Calculations on Ti$_2$N$_2$S (Cmc2$_1$, No. 36) (+2% uniaxial strain along [001], other dimensions held) with DFT-PBEsol yield a lowest optical phonon at the zone centre (negative if imaginary) of 63.21 cm⁻¹, a mean electronic relative permittivity of 7.955 and a long-wavelength refractive index (mean over directions) of 2.821.
With HISS, we obtain for Ni$_3$Ga (I4/mmm, No. 139) (-0.75% uniaxial strain along [110]) a volume of 10.9 Å³/atom.
Calculations on Mn2Fe2Ni3 (Imm2) with DFT-r2SCAN (remark: doubtful) yield a volume of 12.0 Å³/atom.
With rVV10, we obtain for SnReS$_4$ (C2/m, No. 12) (at 4 GPa) a density of states within about 0.2 eV of the Fermi level of 0.613 states/eV per atom and a largest spin moment on one atom of 0.000 μB.
Calculations on YMnRuGe$_2$ (I$\bar{4}$m2, No. 119) with DFT-r2SCAN yield a net magnetic moment of 0.57 μB/atom.
Calculations on LuScNb$_2$Si$_2$ (Ima2, No. 46) with DFT-PBEsol (remark: doubtful: the cells may differ in a second way, such as a distortion that only some of them made, so their differences needn't come from the stated change) yield an energy relative to the P4mm order of -6.264 meV/atom.
With vdW-DF3-opt2, we obtain for Zr$_2$MoSiC$_4$ (P3m1, No. 156) a formation energy of 0.06 eV/atom.
With r²SCAN-L, we obtain for WIrCoCu (F$\bar{4}$3m, No. 216) (at 6 GPa) a calculated band gap of 0.00 eV.
Calculations on RbAgC2N2 (R-3m) with DFT-PBEsol yield a calculated smallest direct gap of 3.794 eV.
Calculations on ordered Hf$_{0.25}$Ti$_{0.25}$Zr$_{0.5}$TaGe (P4mm, No. 99) (+2% uniaxial strain along [100]) with HSEsol yield a density of states within about 0.4 eV of the Fermi level of 0.362 states/eV per atom.
Calculations on VS (F-43m) with SevenNet-0 (machine-learned potential) yield an energy relative to the Pnma structure of 393.9 meV/atom.
Calculations on InAl$_3$N$_3$Sb (Cm, No. 8) with DFT-PBEsol yield a formation energy of -0.63 eV/atom.